1. Zr₂Ru₅GeSi₂ (P4/mbm, #127): r2SCAN absorption of a small sphere in water (400 to 700 nm) 8.4 μm²/μm³, absorption of a small sphere in water (700 to 1350 nm) 2.8 μm²/μm³
2. NiAg₂Zn₃ (Cmmm, #65): r2SCAN absorption of a small sphere in water (400 to 700 nm) 23 μm²/μm³, absorption of a small sphere in water (700 to 1350 nm) 3.0 μm²/μm³
3. IrCuZnGa (F4̄3m, #216): r2SCAN absorption of a small sphere in water (400 to 700 nm) 28 μm²/μm³, absorption of a small sphere in water (700 to 1350 nm) 3.4 μm²/μm³
4. CaAg2Sn2 (I4/mmm): r2SCAN absorption of a small sphere in water (400 to 700 nm) 16 μm²/μm³, absorption of a small sphere in water (700 to 1350 nm) 11 μm²/μm³
5. Y₂MgRh₄Ga₃ (P4̄m2, #115): r2SCAN absorption of a small sphere in water (400 to 700 nm) 17 μm²/μm³, absorption of a small sphere in water (700 to 1350 nm) 5.1 μm²/μm³
6. TiAuZn (P6̄2m, #189): r2SCAN absorption of a small sphere in water (400 to 700 nm) 16 μm²/μm³, absorption of a small sphere in water (700 to 1350 nm) 3.5 μm²/μm³
7. Ca2Au2Sn (P4/mbm): r2SCAN absorption of a small sphere in water (400 to 700 nm) 25 μm²/μm³, absorption of a small sphere in water (700 to 1350 nm) 4.9 μm²/μm³
8. ordered NiRhGe₀.₅Si₀.₅ (P4mm, #99): r2SCAN absorption of a small sphere in water (400 to 700 nm) 14 μm²/μm³, absorption of a small sphere in water (700 to 1350 nm) 6.5 μm²/μm³
9. Pd₄AgGa (Cmmm, #65): r2SCAN absorption of a small sphere in water (400 to 700 nm) 21 μm²/μm³, absorption of a small sphere in water (700 to 1350 nm) 5.0 μm²/μm³
10. Pd₄Pt₄Al (I4/mmm, #139): r2SCAN absorption of a small sphere in water (400 to 700 nm) 16 μm²/μm³, absorption of a small sphere in water (700 to 1350 nm) 3.3 μm²/μm³
11. La2CuZn (P4/mmm): r2SCAN absorption of a small sphere in water (400 to 700 nm) 22 μm²/μm³, absorption of a small sphere in water (700 to 1350 nm) 6.2 μm²/μm³
12. Y₅ZnS₄ (I4/m, #87): r2SCAN absorption of a small sphere in water (400 to 700 nm) 31 μm²/μm³, absorption of a small sphere in water (700 to 1350 nm) 7.0 μm²/μm³